With r2SCAN, we obtain for the recoil ejection of F from the surface of initially clean asymmetric-dimer Si(100)-p(2×2) with F added to a coverage of 13.5 × 10¹⁴ atoms/cm² (outermost F atom with 1 F-Si bond to the surface, recoil along the outward surface normal, 1.18 nm² cell, 0 K) (remark: Bader's method divides the host's own bonds unreliably) a mean Bader charge of the Si bonded to it (before the kick) of 0.98 e.